{"compound": "α-Al2O3", "space_group": "R-3c", "system": "C on Al's site next to a vacancy of Al", "method": "r2SCAN", "remark": "C_Al–v_Al(-5) may not be converged; the host may rearrange around C_Al(-2); v_Al can rearrange into a lower defect", "binding energy (positive if they attract) (C_Al(-2) + v_Al(-3) → C_Al–v_Al(-5)) [eV]": -1.31}
{"compound": "Si", "system": "(Ga_Si + V_Si) complex", "method": "r2SCAN", "binding energy (positive if they attract) (Ga_Si(-1) + v_Si(+2) → Ga_Si–v_Si(+1)) [eV]": 1.48, "binding energy (positive if they attract) (Ga_Si(-1) + v_Si(+1) → Ga_Si–v_Si(0)) [eV]": 1.25, "binding energy (positive if they attract) (Ga_Si(-1) + v_Si(0) → Ga_Si–v_Si(-1)) [eV]": 0.87}
{"compound": "CuAu-I ordered InGaAs₂", "system": "(S_As + V_Ga) complex, an ordered alloy", "method": "HSE06", "remark": "S_As–v_Ga(0) may not be converged; v_Ga can rearrange into a lower defect", "binding energy (positive if they attract) (Fermi level at the valence band's top) [eV]": 0.87, "binding energy (positive if they attract) (between neutral defects) [eV]": 1.50}
{"compound": "monoclinic HfO2", "space_group": "P21/c", "system": "Ba on Hf's site next to Ti on Hf's site", "method": "r2SCAN", "binding energy (positive if they attract) (Ba_Hf(-2) + Ti_Hf(0) → Ba_Hf–Ti_Hf(-2)) [eV]": 0.73, "binding energy (positive if they attract) (Ba_Hf(-2) + Ti_Hf(-1) → Ba_Hf–Ti_Hf(-3)) [eV]": 0.04}
{"compound": "rutile GeO2", "space_group": "P42/mnm", "system": "Sb on Ge's site next to a vacancy of Ge", "method": "HSE06", "remark": "the host may rearrange around Sb_Ge–v_Ge(+3); a lower state of Sb_Ge–v_Ge(+3) may be missing; v_Ge(0) can rearrange into a lower defect; the host may rearrange around v_Ge(0); v_Ge can rearrange into a lower defect", "binding energy (positive if they attract) (Sb_Ge(+1) + v_Ge(0) + 2 h⁺ → Sb_Ge–v_Ge(+3)) [eV]": 1.53}
{"compound": "Ga1 In1 O4 Zn1", "space_group": "No. 10", "system": "(Sn_Ga + W_In) complex, an ordered alloy", "method": "r2SCAN", "remark": "Sn_Ga–W_In(+3) can rearrange into a lower defect", "binding energy (positive if they attract) (Sn_Ga(+1) + W_In(+2) → Sn_Ga–W_In(+3)) [eV]": -0.55}
{"compound": "Ga1 P1", "system": "(S_P + Te_P) complex", "method": "HSE06", "binding energy (positive if they attract) (S_P(+1) + Te_P(+1) → S_P–Te_P(+2)) [eV]": -0.33}
{"compound": "4H-SiC", "system": "(Be_Si + P_Si) complex", "method": "r2SCAN", "binding energy (positive if they attract) (Be_Si(-1) + P_Si(+1) → Be_Si–P_Si(0)) [eV]": 0.58, "binding energy (positive if they attract) (Be_Si(-2) + P_Si(+1) → Be_Si–P_Si(-1)) [eV]": 0.99}
{"compound": "C", "space_group": "Fd-3m", "system": "Be on C's site next to O on C's site", "method": "HSE06", "binding energy (positive if they attract) (Fermi level at the valence band's top) [eV]": 4.34, "binding energy (positive if they attract) (Fermi level at mid-gap) [eV]": 4.83, "binding energy (positive if they attract) (Fermi level at the conduction band's bottom) [eV]": 1.61, "binding energy (positive if they attract) (between neutral defects) [eV]": 6.43}
{"compound": "β-Si₃N₄", "system": "(O_N + Si_N) complex", "method": "r2SCAN", "remark": "some electrons of O_N–Si_N(-4) may be the host's own; O_N–Si_N(-4) may not be converged; the host may rearrange around O_N(-3); some electrons of O_N(-3) may be the host's own", "binding energy (positive if they attract) (O_N(-3) + Si_N(-1) → O_N–Si_N(-4)) [eV]": 0.09}
{"compound": "Hf1 O4 Zr1", "space_group": "No. 7", "system": "(Mg_Hf + W_Hf) complex, an ordered alloy", "method": "r2SCAN", "binding energy (positive if they attract) (Mg_Hf(-1) + W_Hf(+2) → Mg_Hf–W_Hf(+1)) [eV]": 0.57, "binding energy (positive if they attract) (Mg_Hf(-2) + W_Hf(+2) → Mg_Hf–W_Hf(0)) [eV]": 0.84, "binding energy (positive if they attract) (Mg_Hf(-2) + W_Hf(+1) → Mg_Hf–W_Hf(-1)) [eV]": 0.47, "binding energy (positive if they attract) (Mg_Hf(-2) + W_Hf(0) → Mg_Hf–W_Hf(-2)) [eV]": 0.06, "binding energy (positive if they attract) (Mg_Hf(-2) + W_Hf(-1) → Mg_Hf–W_Hf(-3)) [eV]": -0.14}
{"compound": "O1 Zn1", "system": "(Cl_O + N_O) complex", "method": "PBE0", "binding energy (positive if they attract) (Cl_O(+1) + N_O(0) → Cl_O–N_O(+1)) [eV]": 0.16, "binding energy (positive if they attract) (Cl_O(+1) + N_O(-1) → Cl_O–N_O(0)) [eV]": 0.49}
{"compound": "monoclinic ZrO₂", "system": "(Ca_Zr + Cl_O) complex", "method": "r2SCAN", "binding energy (positive if they attract) (Ca_Zr(-2) + Cl_O(+1) → Ca_Zr–Cl_O(-1)) [eV]": 0.94}
{"compound": "Se1 Zn1", "system": "(In_Zn + Li_Zn) complex", "method": "HSE06", "binding energy (positive if they attract) (In_Zn(+1) + Li_Zn(-1) → In_Zn–Li_Zn(0)) [eV]": 0.41}
{"compound": "Al1 N1", "system": "(O_N + Ti_Al) complex", "method": "r2SCAN", "binding energy (positive if they attract) (O_N(+1) + Ti_Al(+1) → O_N–Ti_Al(+2)) [eV]": -0.75, "binding energy (positive if they attract) (O_N(+1) + Ti_Al(0) → O_N–Ti_Al(+1)) [eV]": 0.31, "binding energy (positive if they attract) (O_N(+1) + Ti_Al(-1) → O_N–Ti_Al(0)) [eV]": 1.19, "binding energy (positive if they attract) (O_N(0) + Ti_Al(-1) → O_N–Ti_Al(-1)) [eV]": 1.28}
{"compound": "Ge", "system": "(Al_Ge + Fᵢ) complex", "method": "r2SCAN", "binding energy (positive if they attract) (Al_Ge(-1) + F_i(+1) → Al_Ge–F_i(0)) [eV]": 1.23, "binding energy (positive if they attract) (Al_Ge(-1) + F_i(-1) → Al_Ge–F_i(-2)) [eV]": 0.37}
{"compound": "rhombohedral LaAlO3", "space_group": "R-3c", "system": "N on O's site next to Sr on La's site", "method": "HSE06", "remark": "N_O–Sr_La(+5) may not be converged", "binding energy (positive if they attract) (N_O(+4) + Sr_La(+1) → N_O–Sr_La(+5)) [eV]": 1.26}
{"compound": "alpha-quartz SiO2", "space_group": "P3221", "system": "Hf on Si's site next to interstitial F", "method": "r2SCAN", "remark": "the host may rearrange around Hf_Si–F_i(0); Hf_Si–F_i can rearrange into a lower defect; F_i can rearrange into a lower defect", "binding energy (positive if they attract) (Hf_Si(0) + F_i(0) → Hf_Si–F_i(0)) [eV]": 0.86}
{"compound": "cubic BN", "system": "(Si_B + V_B) complex", "method": "HSE06", "binding energy (positive if they attract) (Fermi level at the valence band's top) [eV]": 0.04, "binding energy (positive if they attract) (Fermi level at mid-gap) [eV]": 2.14, "binding energy (positive if they attract) (between neutral defects) [eV]": 4.92}
{"compound": "zinc-blende CdTe", "space_group": "F-43m", "system": "In on Cd's site next to In on Cd's site", "method": "HSE06", "binding energy (positive if they attract) (Fermi level at the valence band's top) [eV]": -0.30, "binding energy (positive if they attract) (Fermi level at mid-gap) [eV]": -0.30, "binding energy (positive if they attract) (Fermi level at the conduction band's bottom) [eV]": -0.23, "binding energy (positive if they attract) (between neutral defects) [eV]": -0.23}
{"compound": "zinc-blende SiGe", "system": "(B_Si + V_Si) complex, an ordered alloy", "method": "r2SCAN", "remark": "B_Si–v_Si can rearrange into a lower defect; B_Si(-1) can rearrange into a lower defect", "binding energy (positive if they attract) (B_Si(-1) + v_Si(+1) → B_Si–v_Si(0)) [eV]": 0.34, "binding energy (positive if they attract) (B_Si(-1) + v_Si(0) → B_Si–v_Si(-1)) [eV]": 0.14, "binding energy (positive if they attract) (B_Si(-1) + v_Si(-1) → B_Si–v_Si(-2)) [eV]": -0.23}
{"compound": "zinc-blende GaAs", "space_group": "F-43m", "system": "Cu on Ga's site next to Ga on As's site", "method": "HSE06", "remark": "Cu_Ga–Ga_As(+2) can rearrange into a lower defect; Cu_Ga–Ga_As can rearrange into a lower defect", "binding energy (positive if they attract) (Cu_Ga(0) + Ga_As(+1) + h⁺ → Cu_Ga–Ga_As(+2)) [eV]": 2.27}
{"compound": "cubic In₂O₃", "system": "(Ge_In + Mo_In) complex", "method": "r2SCAN", "binding energy (positive if they attract) (Ge_In(+1) + Mo_In(+3) → Ge_In–Mo_In(+4)) [eV]": -0.74, "binding energy (positive if they attract) (Ge_In(+1) + Mo_In(+2) → Ge_In–Mo_In(+3)) [eV]": -0.52}